DFT results

With PBEsol on r²SCAN+rVV10 geometries, we obtain for a vacuum-separated HfO2 (101) slab containing 8 cation planes and constructed from the non-centrosymmetric orthorhombic structure (space group Pca2_1) (c as the polar axis, H⁺ adsorbed on the negative surface and O exchanged for N on the positive surface, 1 of each per cell of area 36 Å²) (remark: not checked against measurements; the bare film is only metastable) an energy change from the bare film (per pair of charges put on the faces, taking up NH3 and giving off H2O, negative if favorable) of -0.115 eV.
Calculations on a vacuum-separated ZrO2 (011) slab containing 12 cation planes and constructed from the non-centrosymmetric orthorhombic structure (space group Pca2_1) (polar along c, each face carrying 3 H2O per 38 Å² cell, with 1 H⁺ fewer on the positive face and 1 more on the negative face) with r²SCAN+rVV10 (remark: not checked against measurements; the bare film is only metastable) yield an energy change from the bare film (per cell, taking up H2O, negative if favorable) of -10.711 eV.
Calculations on a vacuum-separated Hf0.5Zr0.5O2 (101) slab containing 4 cation planes and constructed from the non-centrosymmetric orthorhombic structure (space group Pca2_1) (polar axis along c, alternating Hf and Zr planes, 3 H2O adsorbed on each surface and 1 H⁺ transferred from the positive to the negative surface per 37 Å² cell) with LDA on r²SCAN+rVV10 geometries (remark: not checked against measurements; the bare film is only metastable) yield an energy change from the bare film (per cell, taking up H2O, negative if favorable) of -10.863 eV.